formula, space group, system, theory, remark, result
tetragonal PtS, -, -0.75% uniaxial strain along [001], revTPSS, -, "energy relative to the unstrained cell 0.566 meV/atom; uniaxial stress, positive in tension -1.312 GPa"
zinc-blende AlP, -, "+1.6% biaxial strain in the (110) plane, other dimensions held", GFN1-xTB (tight binding), -, "energy relative to the unstrained cell 5.319 meV/atom; mean in-plane stress, positive in tension 2.412 GPa"
blue gold (AuIn2), -, -3% biaxial strain in the (001) plane, PBEsol+D3(BJ), doubtful, energy relative to the unstrained cell 12.06 meV/atom
CaZn2Sb2, P-3m1, +1% biaxial strain in the (0001) plane, r²SCAN, -, "energy relative to the unstrained cell 1.787 meV/atom; mean in-plane stress, positive in tension 1.069 GPa"
SiC, P-6m2, -1.5% biaxial strain in the (0001) plane, r²SCAN+rVV10, -, "energy relative to the unstrained cell 15.07 meV/atom; mean in-plane stress, positive in tension -11.69 GPa"
Ir, -, +6.75% shear strain between [001] and [110], PET-OMat-S (machine-learned potential), -, energy relative to the unstrained cell 52.34 meV/atom; shear stress 17.04 GPa
AlN, -, +1.5% uniaxial strain along [1-100], MEAM (force field), -, "energy relative to the unstrained cell 1.351 meV/atom; uniaxial stress, positive in tension 2.685 GPa"
CaO, -, +3.6% biaxial strain in the (001) plane, PET-MAD-S 1.6 (machine-learned potential), -, "energy relative to the unstrained cell 23.57 meV/atom; mean in-plane stress, positive in tension 6.930 GPa"
AlBAs2, P-4m2, "+1% uniaxial strain along [100], other dimensions held", PBE+D3(BJ), -, "energy relative to the unstrained cell 1.010 meV/atom; uniaxial stress, positive in tension 1.796 GPa"
LiI, P6_3mc, +4.5% shear strain between [11-20] and [0001], PET-OMat-S (machine-learned potential), -, energy relative to the unstrained cell 1.025 meV/atom; shear stress 0.219 GPa
Cu, -, -2.25% biaxial strain in the (001) plane, r²SCAN, doubtful, energy relative to the unstrained cell 7.220 meV/atom
Na2Te, Fm-3m, "-2.4% biaxial strain in the (001) plane, other dimensions held", PET-OMat-S (machine-learned potential), -, "energy relative to the unstrained cell 5.489 meV/atom; mean in-plane stress, positive in tension -1.178 GPa"
NaSbF6, Fm-3m, "+3% uniaxial strain along [111], other dimensions held", TPSS, -, "energy relative to the unstrained cell -0.948 meV/atom; uniaxial stress, positive in tension 0.786 GPa"
α-LiAlO2, R-3m, +2.25% shear strain between [0001] and [1-100], PET-MAD-S 1.6 (machine-learned potential), -, energy relative to the unstrained cell 0.933 meV/atom; shear stress 1.716 GPa
delafossite CuAlO2, R-3m, "+1% biaxial strain in the (0001) plane, other dimensions held", PBEsol+D3, -, "energy relative to the unstrained cell 2.461 meV/atom; mean in-plane stress, positive in tension 3.817 GPa"
Ag, Fm-3m, -0.75% biaxial strain in the (001) plane, PBEsol, "doubtful: the k-mesh, or the interpolation on it, may be too coarse", "energy relative to the unstrained cell 0.309 meV/atom; mean in-plane stress, positive in tension -0.554 GPa"